First-principles data

HSE06+D3(BJ) gives BiSb5Se3Te6 [P3m1] a calculated largest eigenvalue gap in the neighborhood of the Fermi level of 0.453 eV and a calculated HOMO-LUMO gap of 0.453 eV. HSE predicts that the (110) surface of Ru5GeSi4 [P4/mmm] (8.3 Å film) has a calculated VBM–CBM gap of 0.00 eV. DFT-LDA predicts that a (010)-oriented surface of BaHOBr [Pnma] (8.6 Å thick layer) has an electron affinity of 2.38 eV. GGA-PBEsol predicts that a lead-for-indium substitution (site 2 of 2) in In3GaAs2Sb2 [Pmm2] (1-in-12 replacement) has a substitutional energy of 0.97 eV. DFT-LDA gives Cd2MgZnO4 [P1] (remark: doubtful: it includes the strain energy of another functional's geometry) an energy relative to the composition-weighted average of CdZnO2 and CdMgO2 in their Cm forms of 0.754 meV atom⁻¹. PET-OMat-S (machine-learned potential) gives Y2Ni3 [Cmce] a volume of 17.5 Å³ per atom. r²SCAN gives Cl substituting for N (next to 6 Mo) in TiMoAlN [P-3m1] (1 in 8) an a-axis lattice constant of 2.966 angstrom, a lattice parameter c of 14.04 angstrom, a doped-site bond distance d_avg, averaged over the 6 nearest neighbours of 2.463 angstrom and a change in cell volume per atom of 4.155 %. GGA-PBEsol gives an indium-for-gallium substitution (next to 2 As and 2 Se) in AgGa3As2Se2 [P-4m2] (1-in-12 replacement) a calculated HOMO-LUMO gap of 0.000 eV. r²SCAN gives wurtzite MgTe [P63mc] an a-axis lattice constant of 4.573 angstrom and a lattice parameter c of 7.450 angstrom. In the lab, it shows a = 4.53, c = 7.35 Å (wurtzite). BEEF-vdW gives Ti3AlP [Cmcm] a volume of 16.8 Å³ per atom. r²SCAN gives La4Ga3Tl [Pmm2] a volume of 29.4 Å³ per atom. r²SCAN gives the (110) surface of Fe5Co3PtNi [P4mm] (7.7 Å film) a γ_surf of 2.39 J/m^2.